Formula  System  Theory  Remark  Result
Sn(100)/AlInN2(100) [wurtzite (11-20)]  -  r2SCAN+rVV10  this method failed a lab check: work of separation  W_sep 1.43 J/m2
NiAs2 on SiGe(110)  -  r2SCAN with HSE06 band edges  this method failed its lab check  Schottky barrier height for electrons 0.72 eV; Schottky barrier height for holes 0.32 eV
monolayer WSi2N4 stacked on monolayer SnSe2  -  HSE06 with r2SCAN's spin-orbit shift  unreliable, as it has next to no gap  computed Eg(SnSe2) 1.452 eV; computed Eg(WSi2N4) 2.730 eV
InSe(0001) (P-6m2)/Ga2Te5(100)  -  r2SCAN+rVV10  -  W_sep 0.18 J/m2; minimum distance across the interface d_min 3.64 Å; interfacial dipole 0.05 eV
PtSn4 in contact with 6H-SiC(0001)  -  r²SCAN  -  interfacial energy per unit area (γ_int) 1.64 J/m2
Rh(111)/GaPO4(01−12) interface  -  r2SCAN+rVV10  this method failed a lab check: a work of adhesion's change between two substrates  W_sep 1.13 J/m2; Wad (capped at 2γ_metal) 1.13 J/m2; contact angle θ 125 °
a-MgZrO3/4H-SiC interface  -  r2SCAN with hybrid band edges  a learned potential made the glass; this method failed a lab check: barrier for electrons  ΔEc (MgZrO3 relative to 4H-SiC) 0.453 eV
P63/mmc Zr(10-10) on I41/a SrAu2O4(100)  -  r2SCAN+rVV10 with HSE06 band edges  this method failed a lab check: a barrier's change between two metals on one substrate  Schottky barrier height for electrons 0.38 eV; Schottky barrier height for holes 2.74 eV
Cl in an interstitial site at the interface between MoSi2(110) and the Si(001) substrate  areal density 1.12 × 10¹⁴ cm⁻²  HSE06  another sort of site lies lower; an idealized interface; the same calculation in r2SCAN failed its lab check  energy of segregation from the silicon interior to the interface -2.44 eV; dopant energy at the interface relative to that in bulk MoSi2 -7.95 eV; partitioning energy (bulk MoSi2 minus bulk Si) 5.51 eV; electron Schottky barrier height shift, doped minus undoped 0.08 eV
TiAl3 on 3C-SiC(001)  -  r2SCAN with HSE06 band edges  this method failed its lab check  Schottky barrier height for electrons 0.40 eV; Schottky barrier height for holes 1.82 eV
ThRh3(111) contact to ZrS2(0001)  -  r2SCAN+rVV10 with HSE06 band edges  this method failed a lab check: a barrier's change between two metals on one substrate  Schottky barrier height for electrons 0.24 eV; Schottky barrier height for holes 1.43 eV
TbAs(100) contact to ThOS(001)  -  r2SCAN+rVV10 with HSE06 band edges  this method failed a lab check: a barrier's change between two metals on one substrate; 4f levels left out  Schottky barrier height for electrons 0.04 eV; Schottky barrier height for holes 1.81 eV
NiSi2 on Si(111), with segregated Pt  -  r²SCAN  -  interfacial energy per unit area (γ_int) -0.23 J/m2
crystalline Nb3WC4 on top of a-Al2O3, with 7 interfacial O atoms per nm²  -  r²SCAN  a learned potential made the glass; this method failed its lab check  effective work function (EWF) 4.792 eV
Ge0.34375Si0.65625/Si, coherently strained to (001)-oriented Si  -  HSE06 + spin-orbit coupling  -  conduction band discontinuity ΔEc (positive if higher in Si) -0.112 eV; valence band discontinuity ΔEv (positive if higher in Ge0.34375Si0.65625) 0.359 eV; computed Eg(Si0.65625Ge0.34375) 0.875 eV; computed Eg(Si) 1.123 eV
a-Zr0.7Ta0.3O2.15/4H-SiC interface  -  dielectric-dependent PBE0  a learned potential made the glass  computed Eg of the dielectric 5.616 eV